Simulation summary

1. α-aluminium fluoride (space group R3̄c, no. 167), interstitial Ti atom: HSE06 (remark: a lower state may be missing; less sure for a partly filled d or f shell; the host's gap may be too narrow; this method missed its lab check) transition level above valence band (+3/+2) 3.60 eV, transition level below conduction band (+3/+2) 6.94 eV, transition level above valence band (+2/+1) 7.93 eV, transition level below conduction band (+2/+1) 2.60 eV, transition level above valence band (+1/0) 8.24 eV, transition level below conduction band (+1/0) 2.30 eV
2. Zn at the fcc Cu Σ13(320)[001] STGB, with 1.45 solute atoms per square nanometre: r²SCAN (remark: this method missed its lab check) segregation energy from its most stable site in bulk Cu (negative if bound) (most stable site) -0.18 eV
3. interstitial O near the interface of amorphous HfO2 on amorphous InGaZnO4, 3.9 Å into the amorphous HfO2 from interface 1, bonded to 3 Hf + 1 O at charge +2, bonded to 3 Hf at charge -2: HSE06 (remark: one site in one model; includes a wider rearrangement of the stack; the defect moves or rebonds away from this site; not converged with the cell's size; its depth differs with its charge; this method missed its lab check) effective correlation energy U (charge -1) -1.76 eV
4. bare Ru(0001) slab, inhibitor layer of iodoethane (bound by EtI → C2H4* + I* + ½ H2), A = 1.57 nm² per cell: r2SCAN+rVV10 (remark: this method missed its lab check on layers' densities and losses; the first product reacted further) saturation coverage (until sites run out or further molecules gain over 1.9 eV less than the first) 2.5 molecules per nm²
5. ion-pair production in the gas phase (e + AgCl(N₂) → N₂⁺ + AgCl⁻ + e): r2SCAN-D4//ωB97X-D3(BJ) (remark: not checked against measurements) thermochemical threshold energy at 0 K 14.58 eV
6. one Nb atom on free-standing monolayer graphene with a single-hexagon pore of six missing atoms, in its adsorbed configuration: r2SCAN+rVV10 Bader charge of Nb 1.62 e, shortest Nb-C distance 2.21 Å
7. Na2Au (space group I4/mcm), r2SCAN structure: r2SCAN + spin-orbit coupling product ρλ of resistivity and mean free path (constant mean free path, along a) 25.9 ×10⁻¹⁶ Ω m², product ρλ of resistivity and mean free path (constant mean free path, along c) 8.99 ×10⁻¹⁶ Ω m², product ρλ of resistivity and mean free path (constant mean free path, from the conductivity's mean over directions) 15.9 ×10⁻¹⁶ Ω m²
8. atomic H adsorbed on Ir(111) precovered with 15.5 Zn per nm², 1.03 nm² cell: rev-vdW-DF2 net Bader charge on the adsorbate -0.37 e, work function change on adsorption -0.04 eV, highest harmonic wavenumber of the adsorbate 951 cm-1
9. H-occupied O vacancy in amorphous In-Ga oxide with In:Ga = 2:1, site-averaged (3 sites) with 1 In + 2 Ga in the surrounding shell: HSE06 (remark: a learned potential made the glass; not checked against measurements; in r2SCAN it would probably ionise first at some sites) lowest single-hop barrier (charge +1, H moves among the metals) 1.07 eV, lowest single-hop barrier (charge +1, from H on metal to a hydroxyl) 1.27 eV
10. tetragonal rutile tin dioxide, Sb replacing Sn complexed with a missing O atom, charge +1, atom: Sn with 5 O at 2.00 to 2.07 Å, 2.2 Å from the defect: r2SCAN ΔSCF (remark: such values missed their lab check, which had only other elements) core-level Sn 3d binding-energy shift (relative to the perfect crystal) 0.51 eV, initial-state part of the Sn 3d shift (relative to the perfect crystal) 0.82 eV, final-state (screening) part of the Sn 3d shift (relative to the perfect crystal) -0.31 eV
11. diamond cubic silicon (space group Fd3̄m, no. 227), Znᵢ migration, path: the lowest for long-range travel, charge +2: r²SCAN migration barrier 0.35 eV
12. amorphous In-Ga-Zn oxide (In:Ga:Zn = 10:1:1), O atom (bonded to 2 In and 1 Ga; to 3 In and 1 Ga without the defect; 2.56 Å from the defect) at interstitial H (charge -1; as H on metal; nearest metals In at 1.8 Å, In at 1.9 Å, Ga at 3.1 Å, Ga at 3.3 Å and In at 3.3 Å): LAK on r2SCAN geometries (remark: such values missed their lab check; a learned potential made the glass; usually not the lowest form at this charge; includes a lasting rearrangement of the glass) quadrupole coupling C_Q of ¹⁷O 5.59 MHz
13. cubic calcium fluoride (CaF₂) (space group Fm3̄m, no. 225), interstitial As atom: r2SCAN with HSE06 band edges (remark: a lower state may be missing; such peaks were too low in GaN) emission peak if radiative (hole capture at charge +1) 2.07 eV
14. electron-impact ion-pair formation from gas-phase CHF₂O giving HCOF⁺ and F⁻, parent molecule: difluoromethoxy radical: PBE0-D3(BJ)//ωB97X-D3(BJ) (remark: not checked against measurements) thermochemical threshold energy at 0 K 10.14 eV
15. Zn/Ti co-substituted GaN in the layered hexagonal phase, kept flat, with cation-site fractions of 4.17% and 4.17%, respectively, zero stress, one Ga₄₄Zn₂Ti₂N₄₈ special quasirandom structure (SQS): r2SCAN+rVV10 effective coordination number of Ga 3.5, mean bond length of Ga 1.939 Å, effective coordination number of Zn 3.4, mean bond length of Zn 1.990 Å, effective coordination number of Ti 4.0, mean bond length of Ti 1.957 Å
16. the gas-phase reaction Ir(acac)3 + H2 → IrH(acac)2 + Hacac, acac: acetylacetonato: r2SCAN-D4//PBE0-D3(BJ) (remark: not checked against measurements; oxidative addition wasn't searched) activation enthalpy at 298 K (one step, from separated reactants) 173.0 kJ/mol
17. zinc-blende gallium phosphide, Ge replacing Ga, charge +1, defect conc. 1E20 cm-3, w/o free-carrier scattering: PBEsol (partly with r2SCAN force constants) + T-matrix and Boltzmann transport (remark: the same calculation in r2SCAN missed its lab check on dopants that give free carriers; the defect's scattering is probably a little low) mean phonon-defect scattering rate (0.5 THz) 0.00066 ns⁻¹, mean phonon-defect scattering rate (1 THz) 0.011 ns⁻¹, mean phonon-defect scattering rate (1.5 THz) 0.061 ns⁻¹, mean phonon-defect scattering rate (2 THz) 0.50 ns⁻¹, mean phonon-defect scattering rate (3 THz) 11 ns⁻¹
18. the aqueous oxidation of the Si-H bond of Si(AsH2)(SiH3)(OH)-H (a cluster model of silicon with arsenic) by H2O2, 3 further explicit waters, etchant at 1 mol/L, multistep oxidation: r2SCAN-D4/SMD//B3LYP-D4 (remark: this method missed its lab check; in ωB97M-V/SMD it lies below a neighboring minimum, so is no barrier from that side) Gibbs energy of the first transition state relative to the separated reactants (Si-O forms and H transfer, 25 °C) 55.3 kJ/mol
19. a-InGaZnO₄ cooled at a rate of 3 × 10¹² K/s, In atom (neighbours O at 2.13, 2.16, 2.18, 2.18 and 2.22 Å; nearest metal Ga at 3.10 Å; 2.36 Å from the defect) at an O vacancy (charge +1; the missing O was bonded to 3 In; nearest metals In at 1.8 Å, In at 2.3 Å, In at 2.4 Å, Ga at 2.9 Å and Ga at 3.5 Å): HSE06 on r2SCAN geometries (remark: not checked against measurements; a learned potential made the glass; it may ionize in a larger cell; this method's Ga and In couplings were 30 to 70% too small in two measured radicals; the isotropic part lacks core polarization; this form is never the stable one in HSE06) isotropic ¹¹⁵In hyperfine coupling 211 MHz, principal ¹¹⁵In hyperfine value (smallest in size) 204 MHz, principal ¹¹⁵In hyperfine value (middle in size) 204 MHz, principal ¹¹⁵In hyperfine value (largest in size) 224 MHz
20. rocksalt MgO with 1 Mg replaced by Be in a supercell of 16 formula units, (111) film clamped to the lattice of NbN, space group Cm, pseudocubic axes a ≤ b ≤ c, single domain at 0 K and fixed strain: GGA-PBEsol (remark: the same calculation in r2SCAN+rVV10 missed its lab check; r2SCAN+rVV10 misses the rise in permittivity seen in real (Be,Mg)O films) lowest principal static permittivity 12.3, middle principal static permittivity 12.9, highest principal static permittivity 13.2
21. acac ligand loss from Al(acac)I* to form AlI* + acac* on the Al/Sc-terminated (111) surface of Al₃Sc, acac: acetylacetonate: harmonic transition-state theory on r2SCAN+rVV10//rev-vdW-DF2 (remark: the same calculation in rev-vdW-DF2 missed its lab check on barriers; DFT didn't follow the whole path) log10 of the forward rate constant in s⁻¹ (200 °C) 1.5, log10 of the forward rate constant in s⁻¹ (300 °C) 3.8, log10 of the forward rate constant in s⁻¹ (400 °C) 5.4, log10 of the backward rate constant in s⁻¹ (300 °C, per site at unit coverages) 5.0
22. gas-phase dissociation AlH2(NHMe) → AlH(NHMe) + H: CCSD(T)//ωB97X-D3(BJ) (remark: not checked against measurements) bond dissociation energy at 0 K 3.65 eV
23. polar orthorhombic (Pca21) HfO2 with Al on 6.25% of the cation sites and F on 3.12% of the anion sites, stress-free, one quasi-random Hf30Al2O62F2 cell, uniform polarization reversal with oxygen crossing the cation planes, through Pbcm: LDA (remark: the same calculation in r2SCAN+rVV10 missed its lab check; real films switch at far lower fields) intrinsic coercive field from the path's steepest slope (forward) 16.9 MV/cm, intrinsic coercive field from the path's steepest slope (backward) 14.2 MV/cm
24. an isolated pair of neutral F and Mn atoms, lowest electronic state found, head-on collision, by centre-of-mass energy: scalar-relativistic Hartree-Fock (remark: not checked against measurements) distance of closest approach (at 1000 eV) 0.3904 Å, distance of closest approach (at 3000 eV) 0.2426 Å